| Crystal | System | Functional | Remark | Result |
|---|---|---|---|---|
| bare (111) face of copper | reaction Ru(dmbd)(CO)3 → Ru(dmbd)(CO)2* + CO* (Ru(dmbd)(CO)3 = tricarbonyl(2,3-dimethylbutadiene)ruthenium) at a full inhibitor layer of butanethiol (bound by BuSH → C4H9S* + ½ H2; 6.1 per nm²), 1.48 nm² cell | optB88-vdW//r2SCAN+rVV10 | not checked against measurements; a surface atom is drawn up, over an unknown barrier; from a constrained structure, not a true saddle | transition-state energy relative to the separated reactants 3.77 eV; activation barrier relative to the adsorbed state 4.35 eV |
| bare TiN(100) | reaction [CH3O]* + Ru(dmbd)(CO)3 → [CH3O]Ru(dmbd)(CO)2* + CO (Ru(dmbd)(CO)3 = tricarbonyl(2,3-dimethylbutadiene)ruthenium) at a full inhibitor layer of trimethoxy(propyl)silane (bound by Si(nPr)(OMe)3 → SiC5H13O2* + CH3O*; 1.7 per nm²), less one molecule per cell,, 1.78 nm² cell | r2SCAN+rVV10 | not checked against measurements; from a constrained structure, not a true saddle; its electronic state is in doubt; the constraint may raise the top | transition-state energy relative to the separated reactants 1.00 eV; activation barrier relative to the adsorbed state 2.72 eV |
| amorphous SiO₂ film surface with an areal OH density of 4.1/nm² | reaction O-H* + RuO4 → O-RuO3(OH)* at a full inhibitor layer of butanoic acid (bound by nPrCOOH + OH* → C4H7O2* + H2O; 3.4 per nm²), 1.45 nm² cell | HSE06-D3(BJ)//r2SCAN+rVV10 | not checked against measurements; an unconfirmed saddle; one patch of a glass that a learned potential made; the slab has a lower form | transition-state energy relative to the separated reactants 1.70 eV; activation barrier relative to the adsorbed state 2.24 eV; increase in TS energy caused by the inhibitor, relative to the uninhibited surface, each at its best site 0.89 eV |
| bare (0001) face of ruthenium | reaction Hf(OtBu)4 → C16H35HfO4* + H* (by C-H scission; Hf(OtBu)4 = tetrakis(tert-butoxo)hafnium) at a full inhibitor layer of trimethoxy(propyl)silane (bound by Si(nPr)(OMe)3 → SiC6H15O3* + ½ H2; 1.9 per nm²), less one molecule per cell,, 1.57 nm² cell | r2SCAN+rVV10 | not checked against measurements | transition-state energy relative to the separated reactants -0.55 eV; activation barrier relative to the adsorbed state 0.71 eV; increase in TS energy caused by the inhibitor, relative to the uninhibited surface, each at its best site 1.77 eV; ΔE, separated reactants → adsorbed products -1.57 eV |